Simulation summary

As measured, BiSBr (Pnma) has an optical gap of 1.96 eV (optical absorption).
Q: What does r²SCAN+D4 give for bismuth sulfobromide (Pnma)?
A: The computed band gap is 2.0 eV.